Simulation summary

hydroxylated m-HfO2(-111) with terminal and bridging OH coverages of 2.3 and 2.3 nm⁻², surface Hf atom (bonded to 6 O, and to O of the adsorbate; 1.8 Å below the adsorbate-free surface's top heavy atom) beside intact adsorbed iPrOH, coverage 0.76 × 10¹⁴ cm⁻² by PBEsol ΔSCF on r²SCAN+rVV10 geometries (remark: its lab check passed, but had no case like this; less sure for a transition metal in a compound) -> Hf 4f7/2 chemical shift referenced to the substrate's own Hf 4f7/2 line 0.15 eV